DFT results

## fragmentation of a free ZnH molecule into Zn⁺ + H⁻ by inelastic electron scattering
ωB97M-V//ωB97X-D3(BJ) results
remark: not checked against measurements
thermochemical threshold energy at 0 K: 9.57 eV

## amorphous In-Ga-Zn oxide (In:Ga:Zn = 1:4:1), Ga atom (neighbours O at 1.83, 1.88 and 1.95 Å; H at 1.57 and 1.98 Å; nearest metal Zn at 3.02 Å; 1.57 Å from the defect) at an O vacancy holding two H (charge 0; as two H on metals; the missing O was bonded to 3 Ga; nearest metals Ga at 1.8 Å, Ga at 2.0 Å, Ga at 2.4 Å, Ga at 2.8 Å and Zn at 3.2 Å)
HSE06 ΔSCF on r²SCAN geometries results
remark: not checked against measurements; a learned potential made the glass
core-level Ga 2p binding-energy shift (relative to its element's mean in the defect-free film): -0.12 eV

## amorphous In-Ga-Zn oxide (In:Ga:Zn = 3:1:2), O atom (bonded to 1 In and 3 Zn at 1.98 to 2.20 Å), defect-free, quenched sample 3
HSE06 on r²SCAN geometries results
remark: such values missed their lab check; a learned potential made the glass
quadrupole coupling C_Q of ¹⁷O: -3.26 MHz

## SiH3OC(CH3)(CHC(CH3)(O))(a) → SiH2OC(CH3)(CHC(CH3)(O))(a) + H(a) on platinum(111)
r²SCAN+rVV10//rev-vdW-DF2 results
remark: not checked against measurements; a lower, chelated state may have been missed
reaction energy (each species adsorbed separately): -2.20 eV

## *Ti(C2H5)I3 → *Ti(C2H4)I3 + *H on Al3Ti(110) (Al-terminated)
rev-vdW-DF2 results
remark: this method missed its lab check; further bonds break past the saddle
activation barrier from the adsorbed reactant: 0.90 eV

## amorphous indium gallium zinc oxide with an atomic ratio of In:Ga:Zn = 1:2:1, Ga atom (bonded to 4 O; 2.54 Å from the defect) at interstitial H (charge +1; as a hydroxyl; nearest metals In at 2.5 Å, Ga at 2.5 Å, In at 2.6 Å, Ga at 3.0 Å and Ga at 3.0 Å)
r²SCAN results
remark: such values missed their lab check; a learned potential made the glass; includes a lasting rearrangement of the glass
quadrupole coupling C_Q of ⁷¹Ga: -20.1 MHz
field-gradient asymmetry η: 0.67

## the aqueous cleavage of the Si-O bond of Si(OH)2-O in the ring Si(OH)2O(SiH2O)3 (a cluster model of SiO2) by F⁻, 3 further explicit waters, etchant at 1 mol/L, associative path
LC-ωPBE-D3(BJ)/SMD//B3LYP-D4 results
remark: this method missed its lab check; the change with temperature is unreliable
log10 of the Eyring rate per bond in s⁻¹ (80 °C, 1 mol/L of etchant): 0.8

## the aqueous equilibrium [Sn(OH)2(H2O)4]²⁺ ⇌ [Sn(OH)3(H2O)3]⁺ + H⁺
DLPNO-CCSD(T)/CBS//B3LYP-D4 plus ωB97M-V/SMD solvation with no outer waters and a literature proton hydration energy results
remark: the same calculation in ωB97M-V/SMD missed its lab check; the method's mean absolute error on like measurements is 4.4 log units
pKa at 25 °C: -5.8

## AuPb2 (space group I4/mcm, tetragonal), DFT-r2SCAN optimised crystal structure
r²SCAN + spin-orbit coupling results
mean Fermi velocity: 8.30 ×10⁵ m/s

## W (110), bare, reaction [S]* + Mo(NtBu)2(NMe2)2 → NMe2* + [S]Mo(NtBu)2(NMe2)* (Mo(NtBu)2(NMe2)2 = bis(tert-butylimido)bis(dimethylamido)molybdenum) at a full inhibitor layer of butanethiol (bound by BuSH → C4H9* + S* + ½ H2; 2.7 per nm²), 1.48 nm² periodic slab, gas held at 10 Pa
transition-state theory on r²SCAN+rVV10 results
remark: not checked against measurements; an unconfirmed saddle; the product can fall back, so it assumes a further step that takes 1 s; the separated products may be too high; with estimated vibrations
log10 of the net rate per site in s⁻¹, ignoring competing reactions (150 °C): -25.1
log10 of the net rate per site in s⁻¹, ignoring competing reactions (250 °C): -24.1
log10 of the net rate per site in s⁻¹, ignoring competing reactions (350 °C): -23.4

## amorphous InGaZnO4 surface bearing 6.9 OH per square nanometre, etch step *In + *OH + HCl(g) + H2O(g) → *In-Cl + H2O(g) + H2O(g) (HCl turning OH into H2O, with H2O as the proton's relay, with its Cl going to In), in-plane supercell area: 1.16 nm2
HSE06-D3(BJ)//r²SCAN+rVV10 results
remark: not checked against measurements; no saddle was found; one patch of a glass that a learned potential made; the barrier from the intact adsorbed state is unknown; the surface is metastable, as it has a lower form
overall barrier (largest rise from any state to a later one, desorption included): 1.03 eV

## amorphous In-Zn-O with In:Zn = 5:1, In atom (neighbours O at 2.11, 2.21, 2.22, 2.23 and 2.30 Å; H at 1.87 Å; nearest metal Zn at 3.08 Å; 1.87 Å from the defect) at interstitial H (charge -1; as H on metal; nearest metals In at 1.9 Å, In at 1.9 Å, Zn at 2.8 Å, Zn at 2.9 Å and In at 3.1 Å)
LAK on r²SCAN geometries results
remark: such values missed their lab check, which had only other elements; a learned potential made the glass; usually not the lowest form at this charge; includes a lasting rearrangement of the glass
quadrupole coupling C_Q of ¹¹⁵In: -178 MHz
field-gradient asymmetry η: 0.40

## 4H-SiC, O on the C site (O_C), 4H polytype, charge 0, on the C site with 4 Si at 1.89 Å, atom: Si with 1 O at 1.68 Å and 3 C at 1.84 to 1.91 Å, 1.7 Å from the defect
HSE06 ΔSCF on r²SCAN geometries results
remark: such values missed their lab check; the frozen core may make Si's shifts 10 to 20% too large
core-level Si 2p binding-energy shift (relative to the same site in the perfect crystal): 0.65 eV
core-level Si 2p binding-energy shift (relative to the mean over Si's sites in the perfect crystal): 0.67 eV

## a-SiO2 slab with 4.1 surface OH per nm², reaction [C2H2N3]* + Ru(EtCp)2 → EtCp* + [C2H2N3]Ru(EtCp) (Ru(EtCp)2 = bis(ethylcyclopentadienyl)ruthenium) at a full inhibitor layer of 1,2,4-triazole (bound by triazole + OH* → C2H2N3* + H2O; 3.4 per nm²), less one molecule per cell,, 1.45 nm² periodic slab model
rev-vdW-DF2//r²SCAN+rVV10 results
remark: not checked against measurements; one patch of a glass that a learned potential made; the slab has a lower form
reaction energy (from the separated reactants to the separated products): 2.46 eV

## RP-structured Ba2TiO4, (001) film at 0% biaxial strain, space group Fmm2
r²SCAN+rVV10 results
remark: not checked against measurements
effective coordination number of Ti: 5.8
largest displacement of Ti from its ideal site: 0.09 Å
largest displacement of O from its ideal site: 0.08 Å

## monoclinic HfO2 (space group P2_1/c, monoclinic), interstitial Mo (Mo_i), minimum-energy configuration at every charge state
HSE results
remark: the supercell may bias an open shell's anisotropy; not checked against measurements
transition level above the valence band top at a hydrostatic volume change of -1.5% (+2/+1): 3.632 eV
transition level above the valence band top at a hydrostatic volume change of +1.5% (+2/+1): 3.370 eV
transition level above the valence band top at -2% biaxial strain in the (001) plane (+2/+1): 3.471 eV
transition level above the valence band top at +2% biaxial strain in the (001) plane (+2/+1): 3.481 eV
transition level above the valence band top at -1% strain under uniaxial stress along [100] (+2/+1): 3.613 eV
transition level above the valence band top at +1% strain under uniaxial stress along [100] (+2/+1): 3.363 eV

## ZrCl (space group R-3m, rhombohedral), DFT-r2SCAN optimised crystal structure
LAK + Boltzmann transport with a constant mean free path results
remark: the same calculation in r2SCAN missed its lab check; without dispersion, so weakly bound layers or chains may lie too far apart; the lattice has imaginary phonons at 295 K in one or more functionals; the mean Hall coefficient's sign depends on the scattering that is assumed; so anisotropic that a polycrystal's value can lie far from the mean; numerically unsure, as it hardly conducts in one direction
ordinary weak-field Hall coefficient at 295 K (negative if electron-like) (field along a): -205 ×10⁻¹⁰ m³/C
ordinary weak-field Hall coefficient at 295 K (negative if electron-like) (field along c): -24.1 ×10⁻¹⁰ m³/C
ordinary weak-field Hall coefficient at 295 K (negative if electron-like) (averaged over directions): -145 ×10⁻¹⁰ m³/C

## Ru(0001), with a quarter layer of O in hcp hollows (2×2), surface O atom (bonded to 3 Ru, and to Mo of the adsorbate; 0.1 Å above the adsorbate-free surface's top heavy atom) beside intact adsorbed Mo(NMe2)4, coverage 0.99 per nm²
PBEsol ΔSCF on r²SCAN+rVV10 geometries results
remark: its lab check passed, but had no case like this; partly dissociated, with a bond stretched by over 18%
core-level O 1s binding energy (from the Fermi level, calibrated to one measured line): 530.91 eV

## gas-phase reaction Si(nPr)(OMe)3 + HF → Si(nPr)F(OMe)2 + MeOH
PBE0-D3(BJ) results
remark: not checked against measurements; the barrier from the reactants' complex may be much higher
activation enthalpy at 298 K (one step, from separated reactants): 47.1 kJ/mol
activation entropy at 298 K and 1 bar (one step, from separated reactants): -166 J/(mol K)

## wurtzite AlN with Zn on 4.17% of the cation sites and Ta on 2.08% of the cation sites, stress-free, one quasi-random Al45Zn2TaN48 cell, single domain
r²SCAN+rVV10 results
remark: this method missed its lab check
piezoelectric constant d33: 5.7 pm/V
piezoelectric constant d31: -2.3 pm/V
piezoelectric constant d15: -2.7 pm/V
piezoelectric constant d33,f of a clamped film (along c): 4.27 pm/V

## amorphous indium gallium zinc oxide with an atomic ratio of In:Ga:Zn = 1:3:6, O atom (bonded to 2 Ga and 2 Zn; 3.65 Å from the defect) at interstitial H (charge -1; as H on metal; nearest metals Zn at 1.6 Å, Ga at 2.4 Å, Zn at 2.8 Å, Zn at 2.9 Å and Zn at 3.0 Å)
r²SCAN results
remark: not checked against measurements; a learned potential made the glass; usually not the lowest form at this charge; without the cell's charged background, about 0.2 eV higher per unit of positive charge; with the core hole its sign may differ
initial-state O 1s binding-energy shift (relative to its element's mean in the defect-free film): 0.52 eV
initial-state O 1s binding-energy shift (relative to the same atom without the defect): -0.04 eV

## gas-phase dissociative ionization e⁻ + RhCp(NH3) → Rh(NH3) + Cp⁺ + 2 e⁻
B2GP-PLYP-D3(BJ)//ωB97X-D3(BJ) results
remark: not checked against measurements
thermochemical threshold energy at 0 K: 11.63 eV

## *SiH2Cl2 → *SiH2Cl + *Cl on NiSi2(111) (Si-terminated)
harmonic transition-state theory on r²SCAN+rVV10//rev-vdW-DF2 results
remark: the same calculation in rev-vdW-DF2 missed its lab check on barriers
log10 of the forward rate constant in s⁻¹ (200 °C): 5.2
log10 of the forward rate constant in s⁻¹ (300 °C): 6.4
log10 of the forward rate constant in s⁻¹ (400 °C): 7.2
log10 of the backward rate constant in s⁻¹ (300 °C, per site at unit coverages): -2.3
log10 of the reaction probability per collision from the gas (300 °C): -6.4

## In dangling-bond defect (two In–As back bonds, one In–O) in the interfacial region of HfO2 on In-terminated InAs(001), 0.3 Å into the InAs from interface 1, the upper cation-terminated (001) face of InAs against HfO2, total charge 0, reaction: In-H → bare In + H in a nearby bond
r²SCAN + harmonic transition-state theory results
remark: one path at one site in one model; the bonds that change differ from those named; only H's modes are counted, with one too many at the saddle; no tunnelling; not checked against measurements
kinetic isotope effect on the forward rate, hydrogen over deuterium (at 125 °C): 0.9
kinetic isotope effect on the forward rate, hydrogen over deuterium (at 400 °C): 0.9
kinetic isotope effect on the reverse rate, hydrogen over deuterium (at 125 °C): 1.1
kinetic isotope effect on the reverse rate, hydrogen over deuterium (at 400 °C): 1.0